LAK with a full core hole on r2SCAN geometries run on amorphous In-Ga mixed oxide with a molar In-to-Ga ratio of 1:1, O atom (of a hydroxyl; neighbours In at 2.16 Å (which has 5 O), In at 2.36 Å (6 O); H at 0.976 Å; 0.98 Å from the defect) at interstitial H (charge +1; as a hydroxyl; nearest metals In at 2.6 Å, In at 2.6 Å, In at 3.0 Å, In at 3.4 Å and In at 3.4 Å), broadened by 1 eV, energy scale aligned to the experimental peak of ZnO (remark: not checked against measurements; a learned potential made the glass) finished: O K-edge peak absorption cross section (single peak) = 1.45 Mb
harmonic transition-state theory on rev-vdW-DF2 run on H₂O₂* dissociation to OOH* + H* on CO/Ir(111) with 7.8 CO species/nm², surface cell area 1.03 nm² (remark: this method missed its lab check on clean surfaces' barriers; the layer rearranges into a higher form than its reference, and a lower one may exist; an adsorbed state may be short-lived) finished: log10 of the reverse rate constant in s⁻¹ at 300 °C, per site at unit coverages = 9.9
r2SCAN on HSE06 geometries run on beta-Si₃N₄ (space group P6₃/m), Ir(Si), charge -2, spin 1/2, about C1 symmetry, nucleus: Si with 4 N at 1.64 to 1.76 Å, 3.14 Å from the atom with the most spin (remark: the ground state is unsure) finished: spin density integrated over the atom's Voronoi cell = 0.007 electrons
harmonic transition-state theory on r2SCAN+rVV10//rev-vdW-DF2 run on the reaction CH3C* → CH2C* + H* on Rh(100) (remark: the same calculation in rev-vdW-DF2 missed its lab check on barriers) finished: 200 °C forward rate constant, log10(k/s⁻¹) = 6.6, 300 °C forward rate constant, log10(k/s⁻¹) = 7.6, 400 °C forward rate constant, log10(k/s⁻¹) = 8.4, log10 of the reverse rate constant in s⁻¹ at 300 °C, per site at unit coverages = 7.7
LDA on r2SCAN+rVV10 geometries run on vacuum-separated HfO₂ (111) slab containing 6 cation layers and constructed from the monoclinic structure (space group P21/c), bare, doped with 2 N for O and 1 O vacancy per 49 Å² cell, dopants in the middle layers (remark: not checked against measurements) finished: solution energy with NH₃ consumed and H₂O released = 3.273 eV per N, absolute change on doping in the vacuum-level difference between the two faces = 0.01 eV
HSE06 on r2SCAN geometries run on amorphous Ga-Zn oxide (Ga:Zn = 2:1), O atom (bonded to 2 Ga and 2 Zn; 3.15 Å from the defect) at interstitial H (charge +1; as a hydroxyl; nearest metals Zn at 2.4 Å, Ga at 2.5 Å, Ga at 2.8 Å, Ga at 2.8 Å and Ga at 2.9 Å) (remark: such values missed their lab check; a learned potential made the glass; includes a lasting rearrangement of the glass; the sign means little, as η is near 1) finished: ¹⁷O NMR quadrupolar coupling parameter C_Q = 4.16 MHz
r2SCAN ΔSCF on r2SCAN+rVV10 geometries run on clean GaAs(110) surface, Si atom (bonded to 2 N and 2 C) of intact adsorbed SiMe2(NMe2)2, adsorbed at an areal density of 0.74/nm² (remark: not checked against measurements) finished: Si 2p3/2 BE shift vs. Si bonded to 2 N and 2 C in Me2Si(NMe2)2(g) = 0.51 eV, initial-state part of the Si 2p3/2 shift (relative to Si bonded to 2 N and 2 C in gaseous SiMe2(NMe2)2) = 1.78 eV, final-state (screening) part of the Si 2p3/2 shift (relative to Si bonded to 2 N and 2 C in gaseous SiMe2(NMe2)2) = -1.27 eV
HSE run on amorphous Al2O3 on bixbyite In2O3(001), added Cl atom (bonded to 4 In at 2.43 to 2.79 Å; 2.5 Å into the bixbyite In2O3 from the interface) at an O vacancy with added Cl (charge +1; 2.5 Å into the bixbyite In2O3 from the interface) in a stack (remark: one small model of the interface; includes a wider rearrangement of the stack) finished: net charge on Cl from ground-state IAO population analysis = -0.09 e
CCSD(T)//ωB97X-D3(BJ) run on gas-phase dissociative ionization e⁻ + YCl2(OtBu) → YCl(OtBu) + Cl⁺ + 2 e⁻ (remark: not checked against measurements) finished: thermodynamic threshold (T = 0 K) = 18.20 eV
B3LYP-D4/C-PCM run on first transition state in the aqueous cleavage of the Si-O bond of Si(NH2)2(OH)-OSiH3 (a cluster model of silicon oxynitride) by HF with HCl, 3 further explicit waters, etchant at 1 mol/L, its parts already together, associative path; at this point: Si-F forms and H transfer finished: internuclear distance of the scissile Si–O bond to the leaving group = 1.628 angstrom, imag. freq. (abs. value) = 193 cm^-1, d(Si–F) of the forming bond = 2.379 angstrom, entering group–reaction centre–leaving group angle = 81 degrees
transition-state theory with Eckart tunneling on PW6B95-D3(BJ)//ωB97X-D3(BJ) run on protolytic elimination of HCl from InHCl₂ + H₂ to form InH₂Cl in the gas phase (remark: the same calculation in ωB97M-V missed its lab check on rates) finished: base-10 logarithm of the limiting high-pressure rate constant k∞ in cm³ molecule⁻¹ s⁻¹ at 100 °C = -29.2, base-10 logarithm of the limiting high-pressure rate constant k∞ in cm³ molecule⁻¹ s⁻¹ at 200 °C = -25.5, base-10 logarithm of the limiting high-pressure rate constant k∞ in cm³ molecule⁻¹ s⁻¹ at 300 °C = -23.1, base-10 logarithm of the limiting high-pressure rate constant k∞ in cm³ molecule⁻¹ s⁻¹ at 400 °C = -21.4
HSE06 on r2SCAN+rVV10 geometries run on polar orthorhombic (Pca21) ZrO2 with Mg on 3.12% of the cation sites and Ta on 6.25% of the cation sites, stress-free, one quasi-random Zr29Ta2MgO64 cell, uniform polarization reversal through the tetragonal structure (remark: not checked against measurements) finished: ferroelectric switching barrier = 37.6 meV per formula unit
r²SCAN run on silicon vacancy at the molybdenum/silicon-terminated (110) face of MoSi₂ in the C11b structure, unreconstructed surface (remark: not checked against measurements; this ideal face wouldn't be stable in equilibrium; may not be converged with the cell's size) finished: effective energy of formation at 300 °C with respect to the bulk stoichiometric crystal = 1.13 eV
PBEsol on HSE06 geometries run on wurtzite AlN (space group P63mc), B on Al's site next to Ca on Al's site, charge +1, spin 1, about C1 symmetry finished: net unpaired spin on all aluminum atoms combined = 0.04 electrons, net unpaired spin on all boron atoms combined = 0.00 electrons, net unpaired spin on all calcium atoms combined = 0.05 electrons, net unpaired spin on all nitrogen atoms combined = 1.91 electrons
r2SCAN+rVV10 run on clean Pd(111), O atom (in C5MoO5; bonded to C and Mo) of reacted Mo(CO)6 (split into C5MoO5 (on Pd) and CO (on Pd)), adsorbed at an areal density of 0.95/nm² (remark: other products may be lower) finished: d_O-C = 1.21 angstrom, d_O-Mo = 2.36 angstrom, height relative to the topmost heavy atom of the surface before adsorption = 2.5 angstrom
B2GP-PLYP-D3(BJ)//ωB97X-D3(BJ) run on the gas-phase dissociation YCl3(py) → YCl3 + pyridine, py: pyridine (remark: not checked against measurements) finished: bond cleavage energy at 0 K = 1.75 eV
r²SCAN run on cation–anion codoped Pca2₁ Hf₀.₅Zr₀.₅O₂ (Y on 6.25% of cation sites, Cl on 3.12% of anion sites), no applied stress, random alloy modelled by one Hf₁₅Zr₁₅Y₂O₆₂Cl₂ SQS, single-domain, axis convention: 1 the longest axis, 3 parallel to P on the fluorite-referenced branch (remark: not checked against measurements) finished: piezoelectric modulus d33 = -2.3 pm/V, piezoelectric modulus d31 = -4.1 pm/V, piezoelectric modulus d32 = -2.8 pm/V, piezoelectric modulus d15 = -3.7 pm/V, piezoelectric modulus d24 = 6.7 pm/V, d33,f piezo coefficient of a clamped thin film (c-axis direction) = -4.26 pm/V
ωB97X-D3(BJ) run on the gas-phase silylation SiF4 + Si2Cl6 → SiCl3SiF3 + SiCl3F finished: Si–F bond distance (reacting bond, first reactant) = 1.57 angstrom, MBO of the reacting Si–F bond in reactant 1 = 1.20, Hirshfeld partial charge on the Si atom of the first reactant = 0.69 e, reacting Si–Si bond distance in reactant 2 = 2.31 angstrom, order of the reacting silicon-silicon bond in the second reactant from Mayer analysis = 0.90, q_Hirshfeld(Si) at the reaction site in reactant 2 = 0.24 e
DD-r2SCAN run on wurtzite GaN (space group P63mc), Ca on Ga's site next to Ge on Ga's site, in its lowest form at each charge (remark: not checked against measurements) finished: Ω_rel at q = 0 = 9.7 Å3, slope of the defect formation energy versus biaxial strain in the (001) plane (tensile positive) for charge state 0 = -214 meV/%, slope of defect formation energy vs. axial tensile strain, uniaxial stress in the [100] direction, q = 0 = -72 meV/%
rev-vdW-DF2 run on outward transport of boron atoms at the ScSi (010) facet terminated by scandium, axes c < a < b, 1.7 B atoms/nm², from its most stable site 2.15 to 4.3 Å deep to that up to 2.15 Å deep (remark: not checked against measurements; run without spin, though it may be magnetic; the saddle leads to a state with a displaced host atom; not the effective barrier, as the route passes a lower minimum that would trap the atom) finished: energy of the saddle point relative to the starting site, without zero-point energy = 1.15 eV
r²SCAN run on cubic Nb (space group Im3̄m), Ag(Nb) (remark: not checked against measurements) finished: E_sol(Ag) vs. bulk Ag = 0.50 eV
r²SCAN run on amorphous In-Ga mixed oxide with a molar In-to-Ga ratio of 1:5, O atom (bonded to 1 In and 2 Ga; 3.44 Å from the defect) at interstitial H (charge -1; as H on metal; nearest metals Ga at 1.6 Å, Ga at 1.7 Å, Ga at 2.7 Å, Ga at 3.1 Å and Ga at 3.1 Å) (remark: not checked against measurements; a learned potential made the glass; usually not the lowest form at this charge; without the cell's charged background, about 0.2 eV higher per unit of positive charge; with the core hole its sign may differ) finished: initial-state oxygen 1s core-electron binding energy minus its mean value in the film without defects = 0.12 eV, defect-induced initial-state shift in the O 1s binding energy of the same atom = 0.00 eV
RPBE on r2SCAN geometries run on tetragonal IrO₂ (space group P4₂/mnm), Na(Ir) (remark: not checked against measurements) finished: defect formation energy of dissolved Na, chemical potentials fixed by bulk Na and bulk Ir = -0.66 eV
HSE06 on r2SCAN geometries run on a-InGaZnO (In:Ga:Zn = 1:1:4), O atom (bonded to 1 In, 1 Ga and 2 Zn; 3.02 Å from the defect) at an O vacancy with one H 2.1 Å away (charge -1; as H on metal; the missing O was bonded to 1 Ga and 2 Zn; the metals nearest to the vacant site are Ga at 1.5 Å, Zn at 1.6 Å, Zn at 1.9 Å, Ga at 3.3 Å and Zn at 3.4 Å) (remark: such values missed their lab check; a learned potential made the glass; it may ionize in a larger cell; metals trap two of the electrons, and in HSE06 such forms are almost never as stable as charge +1) finished: ¹⁷O NMR quadrupolar coupling parameter C_Q = -2.01 MHz
r²SCAN run on a-InGaZnO (In:Ga:Zn = 1:3:2), O atom (bonded to 2 Ga and 1 Zn; 2.77 Å from the defect) at an O vacancy holding one H (charge -1; as H on metal; the missing O was bonded to 2 Ga and 1 Zn; nearest metals Ga at 1.5 Å, Ga at 1.6 Å, Zn at 2.0 Å, Ga at 3.5 Å and Zn at 3.5 Å) (remark: not checked against measurements; a learned potential made the glass; metals trap two of the electrons, and in HSE06 such forms are almost never as stable as charge +1; without the cell's charged background, about 0.2 eV higher per unit of positive charge; with the core hole its sign may differ) finished: initial-state oxygen 1s core-electron binding energy minus its mean value in the film without defects = -0.07 eV, defect-induced initial-state shift in the O 1s binding energy of the same atom = -0.19 eV
PBEsol on HSE06 geometries run on 4H-SiC (space group P6₃mc), Sc(Si)–Fᵢ complex, 4H polytype, charge -1, spin 1/2, on the quasi-cubic site of Si, about C1 symmetry, nucleus: Si with 4 C at 1.87 to 1.89 Å, 4.38 Å from the atom with the most spin (remark: this charge is never the stable one; the isotropic part lacks core polarization) finished: isotropic ²⁹Si hyperfine parameter A_iso = -14.9 MHz, anisotropic part b of the silicon-29 hyperfine interaction (where A∥ = a + 2b) = -3.38 MHz
HSE06 ΔSCF on r2SCAN+rVV10 geometries run on hydroxylated α-cristobalite SiO₂(101) (single silanols, 4.9 OH/nm²), surface O atom (bonded to Si, and to Ga of the adsorbate; 0.4 Å below the adsorbate-free surface's top heavy atom) beside the adsorbed product of the step O-GaEt2* + NH3 → O-GaEt(NH2)* + C2H6 (earlier: GaEt3 binds at O-H and loses Et as C2H6), adsorbed at an areal density of 0.61/nm² (remark: its lab check passed, but had no case like this; the product may have lower forms) finished: O 1s core ionization energy (relative to the vacuum level of the surface with no adsorbate, calibrated using one experimental peak) = 536.82 eV, oxygen 1s core-electron binding energy shift (ΔCEBE) from the same level in the substrate = -1.13 eV
r²SCAN run on bulk diffusion of Pt in Ru (remark: this method missed its lab check) finished: activation energy of diffusion, Ea, with any defect formation energy included = 5.03 eV
LAK on r2SCAN geometries run on a-InGaZnO (In:Ga:Zn = 3:2:1), O atom (neighbours Ga at 1.84 Å (which has 5 O), Ga at 1.87 Å (5 O), Zn at 1.94 Å (5 O); 2.4 Å from the defect) at interstitial H (charge -1; as H on metal; nearest metals In at 1.8 Å, Ga at 2.5 Å, Zn at 2.7 Å, In at 3.0 Å and Ga at 3.1 Å) (remark: such values missed their lab check; a learned potential made the glass; usually not the lowest form at this charge) finished: ¹⁷O NMR quadrupolar coupling parameter C_Q = 5.06 MHz, asymmetry parameter of the nuclear quadrupole interaction = 0.44
HSE run on regular O atom near the interface of Al2O3 on cation-terminated In0.5Ga0.5As(001), 1.0 Å into the amorphous Al2O3 from interface 1, the upper cation-terminated (001) face of In0.5Ga0.5As against Al2O3, total charge +1, reaction: H in a bond of the channel → H on the interface's O (remark: one path at one site in one model; not checked against measurements) finished: ΔE‡ (forward) = 0.35 eV, energy of the transition state relative to the final state = 1.49 eV, ΔE_rxn = -1.13 eV
transition-state theory with Eckart tunneling on PW6B95-D3(BJ)//ωB97X-D3(BJ) run on gas-phase silylation Cu(dmap)2 + SiH2Cl2 → Cu(SiHCl2)(dmap) + Hdmap, Hdmap: 1-dimethylamino-2-propanol, dmap: 1-dimethylamino-2-propoxide (remark: not checked against measurements) finished: base-10 logarithm of the limiting high-pressure rate constant k∞ in cm³ molecule⁻¹ s⁻¹ at 100 °C = -21.7, base-10 logarithm of the limiting high-pressure rate constant k∞ in cm³ molecule⁻¹ s⁻¹ at 200 °C = -20.5, base-10 logarithm of the limiting high-pressure rate constant k∞ in cm³ molecule⁻¹ s⁻¹ at 300 °C = -19.7, base-10 logarithm of the limiting high-pressure rate constant k∞ in cm³ molecule⁻¹ s⁻¹ at 400 °C = -19.2
r²SCAN run on trigonal Ni₂Al₃ (space group P3̄m1), cadmium diffusing by the vacancy mechanism, substitutional on the Al site, paired with V_Al (remark: this method missed its lab check; an upper bound) finished: activation energy for diffusion with a frozen-in vacancy concentration = 0.76 eV